* ordered CoGe0.25Si0.75 in R3: r2SCAN volumetric mass density 7.49 g/cc, E_compound − E_competing phases 42 meV/atom, E_coh 4.94 eV per atom, electronic DOS g(EF) 0.17 per eV per atom
* Mn3Nb3Si2Zn in Pnma: r2SCAN volumetric mass density 7.02 g/cc, E_compound − E_competing phases 75 meV/atom, E_coh 4.81 eV per atom, electronic DOS g(EF) 0.63 per eV per atom
* Ca2MoO4 in Pbca: r²SCAN+U volumetric mass density 4.31 g/cc, E_compound − E_competing phases 22 meV/atom
* CFGaO3 in I4/m: r²SCAN+rVV10 volumetric mass density 3.21 g/cc, E_compound − E_competing phases 18 meV/atom, E_coh 5.29 eV per atom
* Ni4SiSr in Pnma: r2SCAN volumetric mass density 6.54 g/cc, E_compound − E_competing phases 24 meV/atom, E_coh 4.49 eV per atom, electronic DOS g(EF) 0.60 per eV per atom
* CrIrSi2 in Pna21: r2SCAN volumetric mass density 9.13 g/cc, E_compound − E_competing phases 61 meV/atom, E_coh 5.47 eV per atom, electronic DOS g(EF) 0.39 per eV per atom
* Mg3O5Se in P21/c: r²SCAN+rVV10 volumetric mass density 4.02 g/cc, E_compound − E_competing phases 132 meV/atom, E_coh 4.72 eV per atom
* InO3Ru in R3c: r2SCAN volumetric mass density 7.57 g/cc, E_compound − E_competing phases 167 meV/atom, E_coh 4.74 eV per atom, electronic DOS g(EF) 0.19 per eV per atom
* CrMnNaTe3 in P-6c2: r2SCAN volumetric mass density 5.53 g/cc, E_coh 3.06 eV per atom
* OSeTe in P21: r²SCAN+rVV10 volumetric mass density 4.94 g/cc, E_compound − E_competing phases 53 meV/atom, E_coh 3.20 eV per atom
* MnNiS2 in I-42d: r²SCAN+rVV10 volumetric mass density 4.04 g/cc, E_compound − E_competing phases 85 meV/atom, E_coh 4.35 eV per atom, electronic DOS g(EF) 0.58 per eV per atom
* CoRu3 in P-6m2: r2SCAN volumetric mass density 11.62 g/cc, E_compound − E_competing phases 108 meV/atom, E_coh 5.80 eV per atom, electronic DOS g(EF) 0.81 per eV per atom